Calculated properties

[HSE06] wurtzite GaN [P63mc], Sn on Ga's site next to interstitial F, charge +1, spin 1/2, about C1 symmetry, nucleus: Ga with 4 N at 1.92 to 1.97 Å, 1.94 Å from the atom with the most spin (remark: the isotropic part lacks core polarization): ⁶⁹Ga isotropic hyperfine coupling = -76.5 MHz, Ga-69 dipolar hyperfine constant A_dip (A∥ = A_iso + 2A_dip) = -1.95 MHz
[HSE06] β-gallium sesquioxide, complex formed by Ca replacing Ga and Li in an interstitial position, charge +1, spin 1/2, on the Ga site with 6 O at a mean 2.00 Å, about C1 symmetry, nucleus: Ga with 4 O at 1.80 to 1.91 Å, 1.91 Å from the atom with the most spin (remark: the isotropic part lacks core polarization): ⁶⁹Ga isotropic hyperfine coupling = -71.9 MHz, Ga-69 dipolar hyperfine constant A_dip (A∥ = A_iso + 2A_dip) = 1.86 MHz